Calculated properties

MgCdTe2 in P-4m2 by PBEsol -> a-axis length 4.583 Å, cell parameter along the c axis 6.437 Å, crystallographic density D_x 4.814 g/cm3, mean distance to the closest neighbouring atom 2.793 Å, average distance from Mg to its 4 nearest neighbors 2.786 Å
HfVRe in Imma by PBEsol -> average DOS within approximately ±0.4 eV of the Fermi level 0.590 states/eV per atom
TaYGe2 in Pmc21, orthorhombic by r2SCAN+rVV10 (remark: doubtful: it includes the strain energy of another functional's geometry) -> ΔE_f -0.5 eV per atom
PbSiCSn in Pmn21 by PBEsol -> mean atomic volume 20 Å3/atom
TaTiB4 in P6/mmm, 1 + 1 superlattice by LAK -> mean atomic volume 9 Å3/atom
ZrHfCl8 in P2, monoclinic, superlattice with a 1 + 1 repeat by GLLB-SC (remark: doubtful) -> directional harmonic mean hole mass ⟨1/m_h*⟩⁻¹ 1.991 m_e
Ta2SiS2, freestanding sheet, parallel-stacked bilayer, S on top of S by PBE+D3(BJ) -> work function φ 5.1 eV
HgCuLi2Sb2 in P3m1, trigonal, superlattice with a 1 + 1 repeat by PBEsol -> ΔE_f -0.3 eV per atom
GaAlInScO6 in R3, rhombohedral, superlattice with a 1 + 1 repeat by PBE -> CBM effective mass 0.34 m_e
GaAlPSb in Pm, monoclinic, superlattice with a 1 + 1 repeat by PBE -> average distance from Ga to its 4 nearest neighbors 2.550 Å, average distance from Al to its 4 nearest neighbors 2.543 Å
AlInGa2SbAs3 in P3m1, 3 + 3 superlattice by PBE+D3(BJ) (remark: doubtful: it includes the strain energy of another functional's geometry) -> ΔE_f -0.2 eV per atom
BiSbS3, freestanding sheet, 180°-twisted bilayer, S-on-S stacking by PBE+D3(BJ) -> a-axis length 3.932 Å, mean distance to the closest neighbouring atom 2.733 Å, thickness d from the bottommost to the topmost atom 16.65 Å, centre-to-centre interlayer spacing 10.07 Å
fcc Au by WC -> average DOS within approximately ±0.4 eV of the Fermi level 0.284 states/eV per atom
Sb2SSeTe, sheet, two layers, parallel, Te over S by PBEsol+D3(BJ) (remark: doubtful) -> ionization energy 5.7 eV
Ga4P3N in Amm2, orthorhombic by GFN1-xTB (tight binding) -> mean atomic volume 20 Å3/atom
NbSSe in P-6m2, hexagonal by PBE+D3(BJ) -> a-axis length 3.358 Å, cell parameter along the c axis 23.74 Å, crystallographic density D_x 5.842 g/cm3, mean distance to the closest neighbouring atom 2.527 Å, average distance from Nb to its 6 nearest neighbors 2.528 Å